Computed values

| Compound | Case | Theory | Remark | Result |
|---|---|---|---|---|
| a-SiO2 surface with 4.1 Si-CH3 moieties per nm² | one impact of a neutral 25 eV Xe atom, incident along the normal, on a line that passes 0.98 Å from H 1.2 Å above the top and 1.54 Å from H 1.4 Å above the top, slab at 0 K | r2SCAN | not checked against measurements; a longer run might end differently; one trajectory, not a mean; a learned potential made the glass | lasting energy change (of the relaxed slab holding the Xe and whatever left it, at rest, over the untouched slab and the free projectile) 1.62 eV |
| fluorinated monoclinic HfO2(-111), with 18.3 F per nm², after adding 3.1 HF per nm² | one impact of a neutral 25 eV Ar atom, incident along the normal, on a line that passes 1.60 Å from F 2.5 Å below the top and 0.76 Å from F 3.6 Å below the top, slab at 0 K | RPBE on r2SCAN geometries | not checked against measurements; one trajectory, not a mean; too near zero to tell its sign | lasting energy change (of the relaxed slab and whatever left it, at rest, over the untouched slab and the free projectile) 0.17 eV |